TiSi6C7 (space group R3m) (-1.5% biaxial strain in the (0001) plane) was studied in GGA-PBEsol, where its electron effective mass equals 1.24 m₀.
Within rSCAN, LaSi2TaO8 (space group I-4m2) (remark: doubtful) is found to have an electron effective mass of 2.52 m₀.
LuAgV4O12 (space group P-1) (+1% biaxial strain in the (001) plane) was studied in PBEsol+U (remark: doubtful), where its electron effective mass equals 3.16 m₀.
Within GGA-PBE, InGa2P3 (space group Cmc2_1) (-1% uniaxial strain along [100]) is found to have an electron effective mass of 0.09 m₀.
Within GGA-PBEsol, BaPbZrSnO6 (space group Pmm2) is found to have an electron effective mass of 0.45 m₀.
Within GGA-PBEsol, γ-TaNO (-0.5% uniaxial strain along [010]) is found to have an electron effective mass of 1.13 m₀.
ordered Mg0.6Zn0.4Se (space group Immm) was studied in PBE+D3(BJ) (remark: doubtful), where its electron effective mass equals 0.23 m₀.
Hf2ZrTiO8 (space group Cm) was studied in r²SCAN, where its electron effective mass equals 1.18 m₀.
Within TASK, ordered GaP0.25As0.75 (space group P3m1) (at 6 GPa) is found to have an electron effective mass of 0.19 m₀. In experiments on GaP0.25As0.75 (alloy, F-43m), the electron mass is 0.15 m_e (5.7e+18 carriers per cm³, 300 K, n-type, reflectivity and Faraday rotation).
Within LAK, rutile germanium oxide is found to have an electron effective mass of 0.25 m₀.
Within GGA-PBEsol, InGaAl2AsP2Sb (space group Pm) (+2.25% shear strain between [001] and [010]) (remark: doubtful: the gap is so narrow that the bands may be inverted) is found to have an electron effective mass of 0.13 m₀.
SnSi5Ge6 (space group P-4m2) (+1.12% shear strain between [110] and [001]) was studied in GLLB-SC, where its electron effective mass equals 0.30 m₀.